SmNi2B2C (I4/mmm): theory against experiment

### Lattice constant c
| source | value | notes |
|---|---|---|
| PBEsol | 10.06 Å | calculated |
| experiment | 10.244 Å | 298 K |
| experiment | 10.27 Å | 298 K |
| experiment | 10.254 Å | 298 K |

### Lattice constant a
| source | value | notes |
|---|---|---|
| PBEsol | 3.596 Å | calculated |
| experiment | 3.623 Å | 298 K |
| experiment | 3.62 Å | 298 K |
| experiment | 3.627 Å | 298 K |